{"formula": "orthorhombic Pb2CdSSe2", "sg": "Imm2", "case": "neutral Pb-site vacancy (V(Pb)) (site 1 of 2), pure-element reservoirs, 30-atom supercell", "xc": "LDA", "remark": "doubtful: it includes the strain energy of another functional's geometry", "defect formation enthalpy ΔHf [eV]": 2.03}
{"formula": "tetragonal AgAu2InSb2", "sg": "P-4m2", "case": "neutral Au-site vacancy (V(Au)), pure-element reservoirs, 24-atom supercell", "xc": "SevenNet-l3i5 (machine-learned potential)", "defect formation enthalpy ΔHf [eV]": 0.48}
{"formula": "tetragonal CaPb4S5", "sg": "I4/m", "case": "neutral Ca-on-Pb antisite (Ca(Pb)), pure-element reservoirs, 40-atom supercell", "xc": "vdW-DF3-opt1", "remark": "doubtful: it includes the strain energy of another functional's geometry", "defect formation enthalpy ΔHf [eV]": -3.30}
{"formula": "orthorhombic K2TlCl3", "sg": "Immm", "case": "neutral Cl-site vacancy (V(Cl)) (site 2 of 2), pure-element reservoirs, 30-atom supercell", "xc": "HSE06", "defect formation enthalpy ΔHf [eV]": 3.94}
{"formula": "monoclinic ordered Ga0.2Al0.8N", "sg": "Cm", "case": "neutral N-site vacancy (V(N)) (site 2 of 5), pure-element reservoirs, 50-atom supercell", "xc": "HSE06", "defect formation enthalpy ΔHf [eV]": 4.96}
{"formula": "tetragonal Rb2TeO4 (rubidium tellurate)", "sg": "I4/mmm", "case": "neutral Ar interstitial (Ar(i)), pure-element reservoirs, 35-atom supercell", "xc": "HSE06", "remark": "doubtful: it includes the strain energy of another functional's geometry", "defect formation enthalpy ΔHf [eV]": 3.49}
{"formula": "monoclinic Y4C2Te", "sg": "P21/m", "case": "neutral Te-site vacancy (V(Te)), pure-element reservoirs, 28-atom supercell", "xc": "vdW-DF2", "remark": "doubtful: it includes the strain energy of another functional's geometry", "defect formation enthalpy ΔHf [eV]": 3.13}
{"formula": "monoclinic ordered MoS1.25Te0.75", "sg": "Pm", "case": "neutral Mo-on-Te antisite (Mo(Te)) (site 1 of 3), pure-element reservoirs, 24-atom supercell", "xc": "HSE06+D3(BJ)", "remark": "doubtful: it includes the strain energy of another functional's geometry", "defect formation enthalpy ΔHf [eV]": 4.61}
{"formula": "Ag5F3Br2", "sg": "C2/m", "case": "neutral Ag interstitial, 30-atom cell, from the pure elements", "xc": "MACE-MPA-0+D3(BJ) (machine-learned potential)", "defect formation enthalpy ΔHf [eV]": 0.75}
{"formula": "orthorhombic ordered Mg0.5Cd0.25Zn0.25Te", "sg": "Pmm2", "case": "neutral Te-site vacancy (V(Te)) (next to 2 Cd and 2 Mg), pure-element reservoirs, 32-atom supercell", "xc": "r2SCAN", "defect formation enthalpy ΔHf [eV]": 3.04}
{"formula": "monoclinic ordered GaP0.25As0.5Sb0.25", "sg": "Pm", "case": "neutral Sb-on-As antisite (Sb(As)) (site 1 of 2), pure-element reservoirs, 32-atom supercell", "xc": "LDA", "remark": "doubtful: it includes the strain energy of another functional's geometry", "defect formation enthalpy ΔHf [eV]": 0.38}
{"formula": "Nb2FeB2", "sg": "P4/mbm", "case": "neutral B vacancy, 30-atom cell, from the pure elements", "xc": "PBEsol", "defect formation enthalpy ΔHf [eV]": 2.81}
{"formula": "orthorhombic ordered W0.25Mo1.75N", "sg": "Pmm2", "case": "neutral Mo-site vacancy (V(Mo)) (site 6 of 7), pure-element reservoirs, 24-atom supercell", "xc": "SevenNet-l3i5 (machine-learned potential)", "defect formation enthalpy ΔHf [eV]": 1.25}
{"formula": "orthorhombic La2ZrO5", "sg": "Cmcm", "case": "neutral La-site vacancy (V(La)), pure-element reservoirs, 32-atom supercell", "xc": "HSE06", "remark": "doubtful: it includes the strain energy of another functional's geometry", "defect formation enthalpy ΔHf [eV]": 12.20}
{"formula": "trigonal PdAl6Ge2", "sg": "P31m", "case": "neutral Pd-on-Al antisite (Pd(Al)) (11-fold site), pure-element reservoirs, 27-atom supercell", "xc": "HSE06", "remark": "doubtful: it includes the strain energy of another functional's geometry", "defect formation enthalpy ΔHf [eV]": -1.54}
{"formula": "tetragonal Mg4AuCu", "sg": "I422", "case": "neutral Au-site vacancy (V(Au)), pure-element reservoirs, 48-atom supercell", "xc": "r2SCAN+SOC", "remark": "doubtful: it includes the strain energy of another functional's geometry", "defect formation enthalpy ΔHf [eV]": 2.20}